| formula | space group | system | method | remark | result | measured |
|---|---|---|---|---|---|---|
| Be$_{4}$ZnSeTe$_{4}$ | Imm2 | - | r2SCAN meta-GGA | - | calculated density 5.061 g/cm³; mean nearest-neighbor separation 2.426 Å; lattice constant a 3.998 Å; cell length b 3.998 Å; unit-cell edge length c 28.36 Å; average distance from the Be site to its 4 nearest neighbors 2.418 Å | - |
| tetragonal ordered Ti₄Mo₀.₅W₀.₅Co₃ | I4/mmm, #139 | - | r2SCAN meta-GGA | doubtful: a missing or small moment may come from starting with too little spin, or none | calculated density 7.714 g/cm³; mean nearest-neighbor separation 2.588 Å; lattice constant a 4.297 Å; unit-cell edge length c 23.70 Å; average distance from the Co site to its 14 nearest neighbors 2.765 Å | - |
| NbHfS$_{3}$Te | P3m1 | - | r²SCAN+rVV10 | - | calculated density 6.059 g/cm³; mean nearest-neighbor separation 2.564 Å; lattice constant a 3.571 Å; unit-cell edge length c 12.29 Å; average distance from the Nb site to its 6 nearest neighbors 2.517 Å | - |
| SbO2 | I41/amd | - | r2SCAN meta-GGA | - | calculated density 5.557 g/cm³; mean nearest-neighbor separation 2.128 Å; lattice constant a 4.104 Å; unit-cell edge length c 10.91 Å; average distance from the Sb site to its 6 nearest neighbors 2.140 Å | SbO2 (cervantite, Pna21): density = 6.64 g/cm³ (synthetic) |
| Sn$_{7}$STe$_{6}$ | C2/m | - | r2SCAN meta-GGA | - | calculated density 6.192 g/cm³; mean nearest-neighbor separation 3.074 Å; lattice constant a 14.79 Å; cell length b 4.462 Å; unit-cell edge length c 13.32 Å; angle between the a and c axes of the conventional cell 96.19 degrees | - |
| FrMnBi | P4/nmm | - | DFT (PBEsol) | - | calculated density 7.695 g/cm³; mean nearest-neighbor separation 3.132 Å; lattice constant a 4.724 Å; unit-cell edge length c 9.415 Å; average distance from the Bi site to its 4 nearest neighbors 2.812 Å | - |
| IrBa$_{2}$N$_{6}$ | Fm$\bar{3}$m | - | r2SCAN meta-GGA | - | calculated density 6.704 g/cm³; mean nearest-neighbor separation 2.148 Å; lattice constant a 8.172 Å | - |
| CdSb$_{2}$O$_{6}$ | P$\bar{3}$1m | - | DFT (PBEsol) | - | calculated density 6.455 g/cm³; mean nearest-neighbor separation 2.042 Å; lattice constant a 5.279 Å; unit-cell edge length c 4.816 Å; average distance from the Cd site to its 6 nearest neighbors 2.335 Å | a = 5.24, c = 4.8 Å (PbSb2O6 type) |
| MgCdMn4S2Se4 | P1 | - | DFT (PBEsol) | not the ground state | calculated density 4.217 g/cm³; mean nearest-neighbor separation 2.452 Å; lattice constant a 7.075 Å; cell length b 7.075 Å; unit-cell edge length c 7.077 Å; average distance from the Mn site to its 4 nearest neighbors 2.474 Å | - |
| CuAgN2C2O2 | P-1 | P-1 order with 100% unlike pairs | r²SCAN+D3(BJ) | - | calculated density 3.899 g/cm³; mean nearest-neighbor separation 1.411 Å; lattice constant a 5.571 Å; cell length b 6.128 Å; unit-cell edge length c 6.503 Å | - |
| Pt$_{4}$Co$_{2}$Fe$_{3}$Mn | Pmm2 | - | r2SCAN meta-GGA | - | calculated density 13.66 g/cm³; mean nearest-neighbor separation 2.596 Å; lattice constant a 2.713 Å; cell length b 3.741 Å; unit-cell edge length c 13.42 Å; average distance from the Pt site to its 12 nearest neighbors 2.695 Å | - |
| Ru2VO6 | P42/mnm | - | r2SCAN meta-GGA | - | calculated density 6.351 g/cm³; mean nearest-neighbor separation 1.903 Å; lattice constant a 4.595 Å; unit-cell edge length c 8.645 Å; average distance from the Ru site to its 6 nearest neighbors 1.974 Å | - |